DFT results

Task: estimate the DD-RSH-CAM result for Bi on As's site in monoclinic As2Se3 in P21/c (on the 4e site with 3 Se neighbours at a mean 2.43 Å) (remark: this charge state isn't settled).
Answer: distance from the Bi atom to its nearest neighbour, Se (charge +2) 2.69 Å, displacement of the Bi atom from the lattice site (charge +2) 0.60 Å, distance from the Bi atom to its nearest neighbour, Se (charge 0) 2.65 Å, displacement of the Bi atom from the lattice site (charge 0) 0.24 Å, distance from the Bi atom to its nearest neighbour, Se (charge -2) 2.69 Å and displacement of the Bi atom from the lattice site (charge -2) 0.29 Å